{"formula": "CsRb2Ca2Br7", "sg": "I4/mmm", "xc": "r²SCAN+rVV10", "EFG V_zz (Cs) [×10²¹ V/m²]": 1.13, "(V_xx − V_yy)/V_zz at the Cs site": 0.00, "modulus of the cesium nuclear quadrupole coupling e²Qq/h [MHz]": 0.093, "highest Cs NQR frequency [MHz]": 0.020, "EFG V_zz (Rb) [×10²¹ V/m²]": -2.17, "(V_xx − V_yy)/V_zz at the Rb site": 0.00}
{"formula": "Tl3HgZn2F9", "sg": "P-3m1", "xc": "r²SCAN", "EFG V_zz (Zn) [×10²¹ V/m²]": 0.35, "(V_xx − V_yy)/V_zz at the Zn site": 0.00, "modulus of the zinc nuclear quadrupole coupling e²Qq/h [MHz]": 1.03, "highest Zn NQR frequency [MHz]": 0.309}
{"formula": "BaSrCa2", "sg": "Cmcm", "xc": "r²SCAN", "EFG V_zz (Ba) [×10²¹ V/m²]": -1.18, "(V_xx − V_yy)/V_zz at the Ba site": 0.82, "modulus of the barium nuclear quadrupole coupling e²Qq/h [MHz]": 6.72, "highest Ba NQR frequency [MHz]": 3.72, "EFG V_zz (Sr) [×10²¹ V/m²]": 0.88, "(V_xx − V_yy)/V_zz at the Sr site": 0.22}
{"formula": "Li3SnSiO4(BO3)", "sg": "P2_1/m", "xc": "r²SCAN", "EFG V_zz (Sn) [×10²¹ V/m²]": 5.71, "(V_xx − V_yy)/V_zz at the Sn site": 0.27, "EFG V_zz (Si) [×10²¹ V/m²]": -1.02, "(V_xx − V_yy)/V_zz at the Si site": 0.43, "EFG V_zz (B) [×10²¹ V/m²]": 2.66, "(V_xx − V_yy)/V_zz at the B site": 0.34}
{"formula": "TiPd3Zn2", "sg": "P4/mmm", "xc": "r²SCAN", "EFG V_zz (Ti) [×10²¹ V/m²]": 0.36, "(V_xx − V_yy)/V_zz at the Ti site": 0.00, "modulus of the titanium nuclear quadrupole coupling e²Qq/h [MHz]": 2.18, "highest Ti NQR frequency [MHz]": 0.467, "EFG V_zz (Zn) [×10²¹ V/m²]": -0.92, "(V_xx − V_yy)/V_zz at the Zn site": 0.00}
{"formula": "RhBiSb", "sg": "P2_1/c", "xc": "r²SCAN", "EFG V_zz (Sb) [×10²¹ V/m²]": -13.8, "(V_xx − V_yy)/V_zz at the Sb site": 0.50, "modulus of the antimony nuclear quadrupole coupling e²Qq/h [MHz]": 181, "highest Sb NQR frequency [MHz]": 51.9}
{"formula": "Rb2K4AuO", "sg": "P1", "xc": "r²SCAN", "EFG V_zz (O) [×10²¹ V/m²]": 0.45, "(V_xx − V_yy)/V_zz at the O site": 0.34, "modulus of the oxygen nuclear quadrupole coupling e²Qq/h [MHz]": 0.281, "highest O NQR frequency [MHz]": 0.083}
{"formula": "KCd2GaO4", "sg": "I-42m", "xc": "r²SCAN", "EFG V_zz (Ga) [×10²¹ V/m²]": 0.70, "(V_xx − V_yy)/V_zz at the Ga site": 0.00, "modulus of the gallium nuclear quadrupole coupling e²Qq/h [MHz]": 2.89, "highest Ga NQR frequency [MHz]": 1.44, "EFG V_zz (O) [×10²¹ V/m²]": -7.18, "(V_xx − V_yy)/V_zz at the O site": 0.10}